Simulation summary

Calculations on hexagonal Hf$_5$C$_2$ [P6$_3$/mmc] with r²SCAN yield a mean atomic volume of 17.3 Å^3/atom.
With r2SCAN+rVV10, we obtain for Ni3CuCd4Zn4 [Pm] a bulk modulus of 122 GPa.